Relaxed structures from a DFT study of these cases:
- the reaction Hf(CF3COO)2* + Cl* + CF3COOH(g) → Hf(CF3COO)3* + HCl(g) at a top Hf atom (originally bonded to 4 O and 3 Cl) on chlorinated monoclinic HfO2(-111), with 9.2 Cl per nm²
- the reaction Hf(CF3COO)3* + Cl* → Hf vacancy + HfCl(CF3COO)3(g) at a top Hf atom (originally bonded to 4 O and 3 Cl) on chlorinated monoclinic HfO2(-111), with 9.2 Cl per nm²
- the reaction Hf* + 4 Cl* → Hf vacancy + HfCl4(g) at a top Hf atom (originally bonded to 4 O and 3 Cl) on chlorinated monoclinic HfO2(-111), with 9.2 Cl per nm²
- the reaction Hf* + 4 Cl* + 3 CF3COOH(g) → Hf vacancy + HfCl(CF3COO)3(g) + 3 HCl(g) at a top Hf atom (originally bonded to 4 O and 3 Cl) on chlorinated monoclinic HfO2(-111), with 9.2 Cl per nm²
- a top Hf atom (originally bonded to 4 O and 3 Cl) carrying 2 CF3COO (the surface has 2 Cl fewer) on chlorinated monoclinic HfO2(-111), with 9.2 Cl per nm²
- a top Hf atom (originally bonded to 4 O and 3 Cl) carrying 3 CF3COO (the surface has 3 Cl fewer) on chlorinated monoclinic HfO2(-111), with 9.2 Cl per nm²

They can include metastable forms and reference structures, such as a clean host or a free molecule. Learned potentials proposed many of the starting structures, and made any amorphous part.

A slab (C6Cl21F9Hf36O66), relaxed in r2SCAN+rVV10 with the first 42 atoms held:
138
Lattice="11.8704 0 0 -4.9449 11.0328 0 0 0 30" pbc="T T F"
Cl 4.511 2.11 6
Cl -1.092 5.788 6.001
Cl 5.171 9.465 6
Cl -0.351 2.509 6.469
Cl 5.913 6.187 6.468
Cl 0.31 9.863 6.469
Cl 7.944 3.608 6.684
Cl 2.34 7.286 6.684
Cl -3.265 10.963 6.684
Cl 7.888 0.628 6.99
Cl 2.283 4.305 6.99
Cl -3.322 7.982 6.99
O 10.39 0.469 8.192
Hf 9.594 2.335 8.177
O 4.785 4.146 8.191
Hf 3.989 6.012 8.177
O -0.821 7.824 8.192
Hf -1.616 9.69 8.177
Hf 3.752 2.41 8.281
Hf -1.853 6.087 8.281
Hf 4.413 9.765 8.281
O 4.139 0.48 8.472
O -1.466 4.158 8.473
O 4.799 7.835 8.473
Hf 6.124 0.074 8.667
Hf 0.519 3.752 8.666
Hf 6.784 7.429 8.666
O 1.78 2.051 8.759
O 8.045 5.729 8.76
O 2.44 9.406 8.759
Hf 0.452 0.42 8.874
Hf 6.717 4.098 8.874
Hf 1.112 7.775 8.874
O 5.896 2.092 9.122
O 0.29 5.77 9.121
O 6.556 9.447 9.121
O -0.585 2.196 9.509
O 5.681 5.873 9.509
O 0.076 9.551 9.509
O 8.383 2.891 9.671
O 2.777 6.569 9.671
O -2.828 10.246 9.671
O 3.754 2.912 10.388
O -1.844 6.598 10.389
O 4.425 10.281 10.394
O 7.285 7.549 10.741
O 6.619 0.196 10.75
O 1.02 3.852 10.755
O 0.234 0.288 10.997
O 6.504 3.974 10.972
O 0.879 7.642 10.979
Hf 5.426 2.053 11.29
Hf -0.171 5.706 11.289
Hf 6.1 9.381 11.291
O 4.85 7.768 11.431
O 4.183 0.42 11.488
O -1.402 4.074 11.469
Hf -0.252 2.304 11.641
Hf 5.99 5.992 11.608
Hf 2.92 7.161 11.649
Hf 0.382 9.67 11.603
Hf 8.537 3.474 11.653
Hf -2.692 10.83 11.699
O 9.68 1.685 11.823
O 4.062 5.389 11.834
O -1.544 9.045 11.849
Hf 8.425 0.067 11.975
Hf 2.833 3.741 11.993
Hf -2.779 7.419 11.981
O 8.022 5.501 12.272
O 2.408 9.175 12.264
O 1.771 1.798 12.355
O 7.245 1.923 12.508
O 1.634 5.597 12.496
O -4 9.248 12.539
O 4.572 2.975 12.864
O -1.125 6.486 12.896
O 5.131 10.162 12.917
O 6.158 6.619 13.617
O 0.497 10.208 13.621
O -0.102 2.843 13.671
O 8.846 3.609 13.744
O 3.257 7.263 13.739
O -2.433 10.873 13.796
O 2.405 3.703 14.105
O -3.218 7.36 14.133
O 2.974 11.028 14.123
Hf 7.823 5.383 14.37
Hf 2.164 9.025 14.37
Hf 1.575 1.673 14.518
O 6.491 3.783 14.502
Hf 2.112 5.709 14.545
O 0.832 7.417 14.456
Hf 7.695 2.029 14.556
Hf -3.527 9.35 14.626
O -4.772 11.029 14.644
O 9.665 1.6 14.743
O 3.617 1.629 14.787
Hf 4.518 3.42 15.048
O 4.081 5.374 15.01
Hf -1.104 7.046 15.039
O -1.551 8.983 15.007
Hf 5.087 10.706 15.005
Hf -1.395 3.436 15.1
Hf 4.926 7.173 15.096
Hf -0.679 10.798 15.12
O -2.206 5.336 15.238
O 4.006 8.966 15.209
O 6.334 8.837 15.953
Cl 0.368 4.971 16.098
O 6.729 6.026 16.172
Cl 5.923 1.508 16.29
O 2.441 6.848 16.444
Cl 1.084 9.6 16.566
Cl 0.021 2.071 16.652
Cl 2.4 0.036 16.802
Cl 8.563 3.203 16.787
O -3.557 8.443 16.759
O 5.635 4.241 16.979
C 7.149 8.713 16.98
Cl 3.009 3.391 17.056
C 6.419 5.155 17.111
Cl 9.188 0.01 17.245
O 4.502 6.952 17.226
C 3.269 6.835 17.39
Cl -1.012 7.298 17.438
F 8.301 5.855 18.387
C 6.767 9.118 18.44
C 7.071 5.365 18.505
F 6.906 10.447 18.505
C 2.716 6.761 18.829
F 5.544 8.791 18.808
F 1.647 5.978 18.887
F 7.104 4.226 19.181
F 6.331 6.238 19.199
F 2.37 8.002 19.197
F 7.645 8.569 19.265
F 3.637 6.306 19.67

A slab (C6Cl21F9Hf36O66), relaxed in r2SCAN+rVV10 with the first 42 atoms held:
138
Lattice="11.8704 0 0 -4.9449 11.0328 0 0 0 30" pbc="T T F"
Cl 4.511 2.11 6
Cl -1.092 5.788 6.001
Cl 5.171 9.465 6
Cl -0.351 2.509 6.469
Cl 5.913 6.187 6.468
Cl 0.31 9.863 6.469
Cl 7.944 3.608 6.684
Cl 2.34 7.286 6.684
Cl -3.265 10.963 6.684
Cl 7.888 0.628 6.99
Cl 2.283 4.305 6.99
Cl -3.322 7.982 6.99
O 10.39 0.469 8.192
Hf 9.594 2.335 8.177
O 4.785 4.146 8.191
Hf 3.989 6.012 8.177
O -0.821 7.824 8.192
Hf -1.616 9.69 8.177
Hf 3.752 2.41 8.281
Hf -1.853 6.087 8.281
Hf 4.413 9.765 8.281
O 4.139 0.48 8.472
O -1.466 4.158 8.473
O 4.799 7.835 8.473
Hf 6.124 0.074 8.667
Hf 0.519 3.752 8.666
Hf 6.784 7.429 8.666
O 1.78 2.051 8.759
O 8.045 5.729 8.76
O 2.44 9.406 8.759
Hf 0.452 0.42 8.874
Hf 6.717 4.098 8.874
Hf 1.112 7.775 8.874
O 5.896 2.092 9.122
O 0.29 5.77 9.121
O 6.556 9.447 9.121
O -0.585 2.196 9.509
O 5.681 5.873 9.509
O 0.076 9.551 9.509
O 8.383 2.891 9.671
O 2.777 6.569 9.671
O -2.828 10.246 9.671
O 3.763 2.918 10.4
O -1.836 6.607 10.379
O 4.421 10.284 10.37
O 7.282 7.542 10.731
O 6.61 0.195 10.756
O 1.027 3.866 10.752
O 0.228 0.289 10.985
O 6.494 3.971 10.981
O 0.881 7.643 10.99
Hf 5.422 2.046 11.304
Hf -0.154 5.711 11.292
Hf 6.101 9.375 11.257
O -1.409 4.086 11.429
O 4.85 7.761 11.433
O 4.188 0.409 11.489
Hf -0.269 2.314 11.612
Hf 8.537 3.486 11.644
Hf 5.991 5.996 11.615
Hf 2.917 7.159 11.67
Hf 0.384 9.675 11.66
Hf -2.683 10.829 11.681
O 9.675 1.687 11.823
O 4.074 5.374 11.847
Hf 8.418 0.059 11.947
O -1.543 9.047 11.877
Hf 2.836 3.75 11.998
Hf -2.772 7.407 11.958
O 1.763 1.807 12.296
O 8.023 5.507 12.264
O 2.419 9.177 12.263
O 7.247 1.922 12.487
O 1.639 5.594 12.517
O -3.99 9.26 12.473
O 4.518 2.868 12.926
O -1.125 6.493 12.885
O 5.136 10.154 12.863
O -0.125 2.895 13.625
O 6.18 6.631 13.637
O 8.869 3.614 13.729
O 0.503 10.18 13.7
O 3.253 7.265 13.76
O -2.41 10.922 13.825
O 2.387 3.692 14.115
O -3.202 7.373 14.13
O 3.024 11.032 14.109
Hf 1.546 1.702 14.4
Hf 7.815 5.376 14.373
Hf 2.179 9.024 14.397
O 0.155 0.016 14.532
Hf 7.716 2.048 14.507
O 6.493 3.776 14.472
O 0.827 7.414 14.481
Hf -3.543 9.364 14.527
Hf 2.123 5.699 14.591
O 9.689 1.619 14.777
O 4.13 5.348 14.918
Hf 5.098 10.726 14.908
Hf -1.134 7.076 15.029
O 3.447 1.634 15.139
Hf 4.497 3.398 15.106
Hf -1.369 3.456 15.11
Hf 4.95 7.155 15.136
O -1.618 9.034 15.095
O -2.196 5.331 15.185
O 4.087 8.969 15.213
Hf -0.696 10.803 15.32
O 6.53 8.582 15.933
Cl 6.04 1.476 16.222
Cl 0.302 5.086 16.168
O 6.834 5.923 16.242
O 2.527 6.857 16.414
Cl 0.298 2.095 16.563
Cl 1.257 9.53 16.605
O -3.722 9.817 16.68
Cl 8.657 3.154 16.818
O 5.671 4.136 16.924
C 7.148 9.151 16.939
Cl 3.015 3.779 17.126
C 6.471 5.028 17.127
O 4.562 6.816 17.246
Cl 4.775 10.96 17.286
C 3.324 6.748 17.388
Cl -1.474 7.331 17.397
Cl -1.344 10.998 17.607
C 6.868 8.991 18.465
C 7.026 5.119 18.58
F 8.279 5.552 18.608
F 1.5 6.252 18.817
C 2.741 6.719 18.816
F 5.658 8.57 18.778
F 7.767 8.112 18.909
F 7.101 10.157 19.05
F 6.961 3.923 19.155
F 6.26 5.954 19.286
F 2.726 7.987 19.254
F 3.493 5.994 19.629

A slab (C6Cl21F9Hf36O66), relaxed in r2SCAN+rVV10 with the first 42 atoms held:
138
Lattice="11.8704 0 0 -4.9449 11.0328 0 0 0 30" pbc="T T F"
Cl 4.511 2.11 6
Cl -1.092 5.788 6.001
Cl 5.171 9.465 6
Cl -0.351 2.509 6.469
Cl 5.913 6.187 6.468
Cl 0.31 9.863 6.469
Cl 7.944 3.608 6.684
Cl 2.34 7.286 6.684
Cl -3.265 10.963 6.684
Cl 7.888 0.628 6.99
Cl 2.283 4.305 6.99
Cl -3.322 7.982 6.99
O 10.39 0.469 8.192
Hf 9.594 2.335 8.177
O 4.785 4.146 8.191
Hf 3.989 6.012 8.177
O -0.821 7.824 8.192
Hf -1.616 9.69 8.177
Hf 3.752 2.41 8.281
Hf -1.853 6.087 8.281
Hf 4.413 9.765 8.281
O 4.139 0.48 8.472
O -1.466 4.158 8.473
O 4.799 7.835 8.473
Hf 6.124 0.074 8.667
Hf 0.519 3.752 8.666
Hf 6.784 7.429 8.666
O 1.78 2.051 8.759
O 8.045 5.729 8.76
O 2.44 9.406 8.759
Hf 0.452 0.42 8.874
Hf 6.717 4.098 8.874
Hf 1.112 7.775 8.874
O 5.896 2.092 9.122
O 0.29 5.77 9.121
O 6.556 9.447 9.121
O -0.585 2.196 9.509
O 5.681 5.873 9.509
O 0.076 9.551 9.509
O 8.383 2.891 9.671
O 2.777 6.569 9.671
O -2.828 10.246 9.671
O 3.755 2.912 10.388
O -1.844 6.597 10.389
O 4.425 10.281 10.394
O 7.285 7.549 10.741
O 6.618 0.196 10.75
O 1.02 3.852 10.755
O 0.234 0.287 10.998
O 6.504 3.974 10.972
O 0.879 7.642 10.979
Hf 5.426 2.052 11.29
Hf -0.171 5.706 11.289
Hf 6.101 9.381 11.291
O 4.85 7.769 11.432
O 4.183 0.421 11.489
O -1.402 4.074 11.47
Hf -0.252 2.304 11.641
Hf 5.99 5.992 11.607
Hf 2.92 7.161 11.648
Hf 0.382 9.67 11.603
Hf 8.537 3.474 11.653
Hf -2.692 10.829 11.7
O 9.68 1.685 11.824
O 4.062 5.39 11.835
O -1.544 9.046 11.849
Hf 8.424 0.067 11.975
Hf 2.833 3.741 11.993
Hf -2.779 7.419 11.981
O 8.023 5.501 12.272
O 2.408 9.176 12.264
O 1.77 1.798 12.355
O 7.244 1.922 12.509
O 1.634 5.598 12.495
O -4 9.248 12.539
O 4.573 2.975 12.865
O -1.126 6.486 12.896
O 5.131 10.162 12.917
O 6.158 6.62 13.616
O 0.497 10.209 13.621
O -0.102 2.843 13.671
O 8.845 3.609 13.744
O 3.257 7.264 13.738
O -2.433 10.872 13.796
O 2.405 3.704 14.104
O -3.218 7.36 14.133
O 2.974 11.028 14.123
Hf 7.823 5.383 14.37
Hf 2.164 9.026 14.37
Hf 1.574 1.672 14.517
O 6.491 3.783 14.502
Hf 2.112 5.709 14.544
O 0.832 7.417 14.456
Hf 7.696 2.029 14.557
Hf -3.526 9.351 14.627
O -4.772 11.031 14.643
O 9.665 1.601 14.743
O 3.615 1.629 14.788
Hf 4.517 3.42 15.046
O 4.081 5.374 15.01
Hf -1.104 7.045 15.039
O -1.55 8.983 15.007
Hf 5.086 10.706 15.004
Hf -1.394 3.436 15.1
Hf 4.925 7.173 15.094
Hf -0.679 10.798 15.12
O -2.206 5.336 15.237
O 4.004 8.966 15.21
O 6.334 8.84 15.949
Cl 0.368 4.972 16.097
O 6.728 6.027 16.171
Cl 5.922 1.509 16.29
O 2.441 6.848 16.444
Cl 1.084 9.6 16.566
Cl 0.021 2.072 16.653
Cl 2.398 0.035 16.8
Cl 8.562 3.203 16.787
O -3.559 8.444 16.76
O 5.635 4.242 16.979
C 7.146 8.715 16.979
Cl 3.009 3.395 17.055
C 6.418 5.156 17.111
Cl 9.185 0.011 17.243
O 4.502 6.953 17.225
C 3.269 6.835 17.389
Cl -1.014 7.298 17.438
F 8.301 5.854 18.387
C 6.762 9.123 18.438
C 7.069 5.368 18.504
F 6.903 10.451 18.499
C 2.717 6.759 18.829
F 5.539 8.798 18.806
F 1.639 5.988 18.883
F 7.098 4.23 19.182
F 6.332 6.244 19.196
F 2.385 8.002 19.204
F 7.639 8.574 19.265
F 3.635 6.289 19.665

A slab (C6Cl21F9Hf36O66), relaxed in r2SCAN+rVV10 with the first 42 atoms held:
138
Lattice="11.8704 0 0 -4.9449 11.0328 0 0 0 30" pbc="T T F"
Cl 4.511 2.11 6
Cl -1.092 5.788 6.001
Cl 5.171 9.465 6
Cl -0.351 2.509 6.469
Cl 5.913 6.187 6.468
Cl 0.31 9.863 6.469
Cl 7.944 3.608 6.684
Cl 2.34 7.286 6.684
Cl -3.265 10.963 6.684
Cl 7.888 0.628 6.99
Cl 2.283 4.305 6.99
Cl -3.322 7.982 6.99
O 10.39 0.469 8.192
Hf 9.594 2.335 8.177
O 4.785 4.146 8.191
Hf 3.989 6.012 8.177
O -0.821 7.824 8.192
Hf -1.616 9.69 8.177
Hf 3.752 2.41 8.281
Hf -1.853 6.087 8.281
Hf 4.413 9.765 8.281
O 4.139 0.48 8.472
O -1.466 4.158 8.473
O 4.799 7.835 8.473
Hf 6.124 0.074 8.667
Hf 0.519 3.752 8.666
Hf 6.784 7.429 8.666
O 1.78 2.051 8.759
O 8.045 5.729 8.76
O 2.44 9.406 8.759
Hf 0.452 0.42 8.874
Hf 6.717 4.098 8.874
Hf 1.112 7.775 8.874
O 5.896 2.092 9.122
O 0.29 5.77 9.121
O 6.556 9.447 9.121
O -0.585 2.196 9.509
O 5.681 5.873 9.509
O 0.076 9.551 9.509
O 8.383 2.891 9.671
O 2.777 6.569 9.671
O -2.828 10.246 9.671
O 3.768 2.893 10.4
O -1.831 6.584 10.369
O 4.405 10.305 10.363
O 1.032 3.856 10.743
O 7.266 7.523 10.724
O 6.604 0.222 10.768
O 0.228 0.295 10.981
O 6.491 3.952 10.971
O 0.874 7.638 10.987
Hf -0.124 5.689 11.245
Hf 5.426 2.046 11.305
Hf 6.082 9.385 11.27
O -1.388 4.08 11.443
O 4.186 0.397 11.511
O 4.857 7.764 11.459
Hf -0.256 2.293 11.605
Hf 5.965 5.967 11.627
Hf 8.552 3.499 11.653
Hf 2.917 7.182 11.687
Hf 0.382 9.673 11.658
Hf -2.687 10.796 11.707
O 9.681 1.723 11.833
O 4.041 5.376 11.816
Hf -2.848 7.408 11.898
O -1.531 8.991 11.887
Hf 8.414 0.086 11.958
Hf 2.839 3.748 11.989
O 1.782 1.781 12.308
O 8.003 5.47 12.26
O 2.406 9.2 12.264
O -3.993 9.26 12.428
O 7.295 1.974 12.544
O 1.639 5.604 12.487
O 5.104 10.236 12.825
O 4.551 2.917 12.909
O -1.172 6.392 12.863
O -0.096 2.833 13.633
O 6.07 6.368 13.646
O 0.454 10.17 13.696
O 3.288 7.323 13.778
O -2.422 10.84 13.842
O 8.967 3.802 13.92
O -3.199 7.301 13.999
O 2.406 3.71 14.082
O 2.986 11.002 14.133
O 0.822 7.452 14.315
Hf 1.581 1.651 14.406
Hf 7.65 5.417 14.404
Hf 2.154 9.045 14.42
O 6.508 3.713 14.543
Hf 7.736 2.015 14.579
Hf 2.191 5.718 14.555
Hf -3.708 9.307 14.61
O 0.213 0.091 14.659
O 9.714 1.506 14.684
Hf -1.103 7.124 14.707
O 6.241 8.719 14.676
Hf 5.119 10.512 14.93
O 3.501 1.636 15.037
O 4.13 5.384 14.981
Hf -1.325 3.194 15.129
Hf 4.48 3.423 15.076
O -1.654 8.918 15.182
Hf 4.988 7.286 15.343
Hf -0.774 10.756 15.267
O 3.86 8.966 15.504
Cl 0.12 5.15 15.89
Cl 6.013 1.371 16.225
O 6.533 5.878 16.25
Cl -2.567 6.022 16.397
O 2.216 6.79 16.403
Cl 0.314 2.147 16.63
Cl 0.99 9.41 16.627
O -3.87 8.993 16.664
Cl 8.643 3.042 16.839
Cl 2.877 3.767 17.045
O 5.572 4.02 17.017
C 6.216 5.035 17.198
O 5.994 8.192 17.246
Cl 4.877 11.03 17.277
C 2.966 6.63 17.413
O 4.195 6.668 17.354
Cl -1.807 11.02 17.416
C 7.067 8.741 17.486
C 6.676 5.304 18.664
F 1.025 6.124 18.685
F 7.63 6.236 18.723
C 2.279 6.572 18.795
C 7.367 9.173 18.947
F -4.462 10.504 19.036
F 7.159 4.174 19.18
F 2.239 7.821 19.277
F -3.312 8.693 19.324
F 5.652 5.694 19.407
F 2.941 5.805 19.644
F 6.438 8.718 19.78

A slab (C6Cl21F9Hf36O66), relaxed in r2SCAN+rVV10 with the first 42 atoms held:
138
Lattice="11.8704 0 0 -4.9449 11.0328 0 0 0 30" pbc="T T F"
Cl 4.511 2.11 6
Cl -1.092 5.788 6.001
Cl 5.171 9.465 6
Cl -0.351 2.509 6.469
Cl 5.913 6.187 6.468
Cl 0.31 9.863 6.469
Cl 7.944 3.608 6.684
Cl 2.34 7.286 6.684
Cl -3.265 10.963 6.684
Cl 7.888 0.628 6.99
Cl 2.283 4.305 6.99
Cl -3.322 7.982 6.99
O 10.39 0.469 8.192
Hf 9.594 2.335 8.177
O 4.785 4.146 8.191
Hf 3.989 6.012 8.177
O -0.821 7.824 8.192
Hf -1.616 9.69 8.177
Hf 3.752 2.41 8.281
Hf -1.853 6.087 8.281
Hf 4.413 9.765 8.281
O 4.139 0.48 8.472
O -1.466 4.158 8.473
O 4.799 7.835 8.473
Hf 6.124 0.074 8.667
Hf 0.519 3.752 8.666
Hf 6.784 7.429 8.666
O 1.78 2.051 8.759
O 8.045 5.729 8.76
O 2.44 9.406 8.759
Hf 0.452 0.42 8.874
Hf 6.717 4.098 8.874
Hf 1.112 7.775 8.874
O 5.896 2.092 9.122
O 0.29 5.77 9.121
O 6.556 9.447 9.121
O -0.585 2.196 9.509
O 5.681 5.873 9.509
O 0.076 9.551 9.509
O 8.383 2.891 9.671
O 2.777 6.569 9.671
O -2.828 10.246 9.671
O 3.761 2.928 10.357
O -1.873 6.6 10.402
O 4.447 10.289 10.413
O 6.637 0.181 10.74
O 0.996 3.858 10.728
O 7.278 7.551 10.757
O 0.232 0.276 10.995
O 6.5 3.977 10.969
O 0.89 7.655 10.998
Hf 5.467 2.006 11.218
Hf -0.179 5.714 11.295
Hf 6.098 9.369 11.301
O 4.833 7.761 11.405
O 4.217 0.407 11.47
O -1.419 4.089 11.501
Hf -0.272 2.291 11.605
Hf 5.98 5.976 11.556
Hf 8.514 3.488 11.713
Hf 2.904 7.158 11.739
Hf 0.397 9.653 11.652
Hf -2.667 10.83 11.669
O 4.067 5.363 11.847
O -1.547 9.054 11.826
O 9.67 1.692 11.868
Hf 2.771 3.786 11.925
Hf 8.409 0.079 11.982
Hf -2.781 7.42 12.014
O 1.784 1.826 12.281
O 2.464 9.187 12.304
O 7.943 5.523 12.392
O 7.234 1.945 12.471
O 1.588 5.585 12.476
O -3.944 9.282 12.555
O 4.491 2.849 12.774
O -1.121 6.571 12.89
O 5.171 10.161 12.949
O -0.142 2.747 13.601
O 0.519 10.065 13.658
O 8.858 3.607 13.829
O 3.04 7.22 13.822
O -2.285 11.012 13.789
Cl 5.804 6.775 13.92
O 8.049 0.022 14.114
O 2.518 3.75 14.062
O -3.187 7.336 14.225
Hf 1.528 1.705 14.404
Hf 2.218 9.013 14.444
O 0.238 0.115 14.588
O 6.477 3.843 14.567
Hf 7.817 5.376 14.572
Hf -3.382 9.399 14.618
Hf 7.638 2.012 14.653
Hf 4.565 3.111 14.711
Hf 1.923 5.708 14.688
O 0.03 5.113 14.796
O 5.696 1.391 14.907
O -1.435 8.966 14.931
Hf 5.141 10.741 14.94
O 0.884 7.536 14.96
O 9.703 1.644 15.13
Hf -1.275 3.557 15.053
Hf -1.106 6.932 15.051
Hf -0.652 10.906 15.167
O 3.3 1.717 15.435
O -2.325 5.243 15.567
O 3.851 9.205 15.695
Cl 4.077 5.045 16.126
Cl 6.645 8.743 16.092
O 1.085 10.015 16.303
O 7.03 5.846 16.547
Cl 0.465 2.622 16.603
O 1.488 5.636 16.894
Cl -2.665 10.515 16.852
Cl 7.651 2.489 17.04
Cl -1.173 7.291 17.454
O 2.761 7.341 17.484
C 1.483 10.248 17.501
F 4.752 0.877 17.587
C 6.498 6.17 17.619
Cl 5.231 11.025 17.595
C 1.95 6.403 17.741
Hf 4.327 8.678 17.67
O 5.505 6.928 17.778
O 2.515 9.868 18.036
C 5.478 0.043 18.393
F 8.293 5.097 18.759
C 7.061 5.556 18.927
F -0.314 10.269 19.018
C 1.613 6.18 19.23
F 6.124 0.773 19.271
F 6.26 4.541 19.29
F 0.654 5.284 19.389
F 2.728 5.732 19.83
F 1.255 7.328 19.805
F 7.062 6.464 19.899
Cl 4.504 8.791 20.01

A slab (C6Cl21F9Hf36O66), relaxed in r2SCAN+rVV10 with the first 42 atoms held:
138
Lattice="11.8704 0 0 -4.9449 11.0328 0 0 0 30" pbc="T T F"
Cl 4.511 2.11 6
Cl -1.092 5.788 6.001
Cl 5.171 9.465 6
Cl -0.351 2.509 6.469
Cl 5.913 6.187 6.468
Cl 0.31 9.863 6.469
Cl 7.944 3.608 6.684
Cl 2.34 7.286 6.684
Cl -3.265 10.963 6.684
Cl 7.888 0.628 6.99
Cl 2.283 4.305 6.99
Cl -3.322 7.982 6.99
O 10.39 0.469 8.192
Hf 9.594 2.335 8.177
O 4.785 4.146 8.191
Hf 3.989 6.012 8.177
O -0.821 7.824 8.192
Hf -1.616 9.69 8.177
Hf 3.752 2.41 8.281
Hf -1.853 6.087 8.281
Hf 4.413 9.765 8.281
O 4.139 0.48 8.472
O -1.466 4.158 8.473
O 4.799 7.835 8.473
Hf 6.124 0.074 8.667
Hf 0.519 3.752 8.666
Hf 6.784 7.429 8.666
O 1.78 2.051 8.759
O 8.045 5.729 8.76
O 2.44 9.406 8.759
Hf 0.452 0.42 8.874
Hf 6.717 4.098 8.874
Hf 1.112 7.775 8.874
O 5.896 2.092 9.122
O 0.29 5.77 9.121
O 6.556 9.447 9.121
O -0.585 2.196 9.509
O 5.681 5.873 9.509
O 0.076 9.551 9.509
O 8.383 2.891 9.671
O 2.777 6.569 9.671
O -2.828 10.246 9.671
O 3.761 2.928 10.357
O -1.873 6.6 10.402
O 4.447 10.29 10.413
O 6.637 0.181 10.74
O 0.996 3.858 10.728
O 7.278 7.551 10.757
O 0.232 0.276 10.994
O 6.5 3.977 10.969
O 0.89 7.655 10.998
Hf 5.467 2.005 11.218
Hf -0.179 5.714 11.295
Hf 6.097 9.369 11.302
O 4.833 7.761 11.405
O 4.217 0.407 11.47
O -1.419 4.089 11.501
Hf -0.271 2.291 11.605
Hf 5.981 5.976 11.555
Hf 8.514 3.488 11.713
Hf 2.904 7.158 11.739
Hf 0.397 9.653 11.653
Hf -2.667 10.83 11.669
O 4.067 5.363 11.847
O -1.547 9.054 11.825
O 9.67 1.692 11.869
Hf 2.771 3.786 11.925
Hf 8.409 0.079 11.982
Hf -2.781 7.421 12.014
O 1.783 1.826 12.281
O 2.464 9.188 12.305
O 7.943 5.523 12.391
O 7.233 1.945 12.471
O 1.588 5.585 12.476
O -3.944 9.283 12.555
O 4.491 2.849 12.774
O -1.121 6.571 12.89
O 5.17 10.161 12.949
O -0.142 2.746 13.601
O 0.519 10.064 13.658
O 8.858 3.607 13.828
O 3.04 7.22 13.821
O -2.285 11.012 13.789
Cl 5.804 6.774 13.919
O 8.049 0.022 14.115
O 2.518 3.75 14.062
O -3.187 7.336 14.225
Hf 1.527 1.705 14.405
Hf 2.218 9.013 14.444
O 0.237 0.115 14.588
O 6.477 3.843 14.566
Hf 7.818 5.375 14.571
Hf -3.383 9.399 14.617
Hf 7.637 2.012 14.654
Hf 4.565 3.111 14.711
Hf 1.924 5.708 14.689
O 0.03 5.113 14.795
O 5.695 1.391 14.905
O -1.436 8.966 14.93
Hf 5.14 10.742 14.941
O 0.885 7.536 14.961
O 9.701 1.646 15.135
Hf -1.274 3.557 15.053
Hf -1.105 6.932 15.051
Hf -0.652 10.906 15.168
O 3.299 1.718 15.436
O -2.324 5.242 15.567
O 3.851 9.205 15.695
Cl 4.078 5.045 16.126
Cl 6.643 8.744 16.091
O 1.085 10.013 16.302
O 7.031 5.847 16.544
Cl 0.465 2.622 16.603
Cl -2.668 10.515 16.849
O 1.486 5.635 16.896
Cl 7.638 2.486 17.044
Cl -1.176 7.293 17.453
O 2.763 7.337 17.482
C 1.48 10.243 17.501
F 4.75 0.871 17.586
C 6.51 6.18 17.619
Cl 5.227 11.025 17.597
C 1.949 6.402 17.741
Hf 4.327 8.676 17.671
O 5.509 6.929 17.78
O 2.511 9.863 18.037
C 5.471 0.034 18.393
F 8.306 5.085 18.737
C 7.103 5.603 18.931
F -0.324 10.258 19.011
C 1.61 6.184 19.231
F 6.113 0.761 19.276
F 6.278 4.644 19.378
F 0.643 5.296 19.391
F 2.722 5.726 19.831
F 1.263 7.335 19.804
F 7.184 6.56 19.853
Cl 4.502 8.786 20.011
